First-principles data

We ran HSE06 on a Va(Mg)-Va(O) pair in cubic MgO (Fm-3m, cubic) (charge -1, spin 1/2, about C4v symmetry, nucleus: Mg with 5 O at 2.02 to 2.14 Å, 3.12 Å from the atom with the most spin, mean of 4 alike) and found that its ²⁵Mg quadrupolar coupling constant C_Q is 7.71 MHz, its η_Q is 0.41, its site spin magnetisation (Voronoi-cell integration) is 0.141 electrons, its spin-up minus spin-down s occupation in the atom's PAW sphere is 0.006 electrons, its atomic p spin population ρ_p (PAW sphere) is 0.008 electrons and its d-projected spin magnetization within the atom's PAW sphere is 0.003 electrons.